Simulation summary

the reaction H2* → 2 H* on Rh(111) precovered with 9.9 O per nm², 1.01 nm² cell by rev-vdW-DF2 (remark: this method missed its lab check on clean surfaces' barriers; the layer rearranges into a higher form than its reference, and a lower one may exist; the search may have missed a lower arrangement of the layer; getting through the layer probably has a higher barrier; it binds differently on the clean surface) -> energy of the transition state less that on the clean surface, both relative to the gas 0.81 eV
NF<sub>3</sub> on substrate-free graphene, undissociated, 0.77 molecules/nm² by RPBE-D3//r2SCAN+rVV10 (remark: not checked against measurements) -> adsorption energy (negative if bound) -0.10 eV